Calculated properties

orthorhombic NiFe2O4(100) [spinel (110)] covered by tetragonal InGaP2(112) [zincblende (110)] by r2SCAN+rVV10 with HSE06 band edges -> barrier height for holes going from InGaP2 to NiFe2O4 1.05 eV, barrier height for electrons going from NiFe2O4 to InGaP2 0.314 eV
Pmmn Ag3Sn(100) on P3121 BaZnO2(0001) by r2SCAN+rVV10 (remark: this method failed a lab check: work of separation) -> ideal work of separation 1.30 J/m^2
monoclinic AlGa3N4(010) [wurtzite (11-20)] with a tetragonal V3B2(100) overlayer by r2SCAN+rVV10 (remark: this method failed a lab check: work of separation) -> ideal work of separation 3.25 J/m^2
orthorhombic GaO2H(100) with a hexagonal TaS2(0001) overlayer by r2SCAN+rVV10 -> minimum atom–atom distance between film and substrate 3.11 Å, interface dipole Δ 0.0528 eV
Er0.5Ta0.5O1.71N0.19 on a 4H-SiC substrate by r2SCAN with hybrid band edges (remark: a learned potential made the glass; this method failed a lab check: barrier for electrons; 4f levels left out) -> electron injection barrier 0.118 eV
orthorhombic Ag2SO4(001) with a hexagonal V2AlC(0001) overlayer by r2SCAN+rVV10 -> minimum atom–atom distance between film and substrate 2.14 Å, interface dipole Δ 0.308 eV
cuprite Cu2O(110) with a cubic ZnS(110) overlayer by r2SCAN+rVV10 -> ideal work of separation 0.883 J/m^2, minimum atom–atom distance between film and substrate 2.02 Å, interface dipole Δ 0.250 eV
cubic Ir3Ge7(100) with a cubic LuS(100) overlayer by r2SCAN+rVV10 -> ideal work of separation 2.09 J/m^2, minimum atom–atom distance between film and substrate 2.29 Å, work function of LuS minus that of Ir3Ge7 -2.34 eV
Fm-3m Pt(100) on R-3 Zn2SiO4(21-31) by r2SCAN+rVV10 -> minimum atom–atom distance between film and substrate 2.03 Å, interface dipole Δ 0.456 eV
rhombohedral AlF3(0001) with a tetragonal TaO2(100) overlayer, fit 3 by r2SCAN+rVV10 -> minimum atom–atom distance between film and substrate 1.89 Å, interface dipole Δ -2.26 eV
interface of AlP with AlAs (substrate: GaAs0.5P0.5(110)) by HSE06+SOC -> barrier height for electrons going from AlP to AlAs 0.140 eV, barrier height for holes going from AlP to AlAs -0.612 eV, theoretical energy gap of AlP 2.17 eV, theoretical energy gap of AlAs 1.70 eV
SrMg5Sb4 in P-3m1, no. 164 by r2SCAN -> exothermicity of the reaction with Mg(s) 0.00 eV per Mg atom, first-step mass gain due to Mg uptake 0.0 %